Q: What does r²SCAN give for tetragonal NiCu$_5$Au$_4$ (space group P4/mmm)?
A: The V/N is 13.8 Å^3/atom.

Q: What does r2SCAN+rVV10 give for trigonal RbYCdCl$_6$ (space group P-31c)?
A: The V/N is 31.5 Å^3/atom.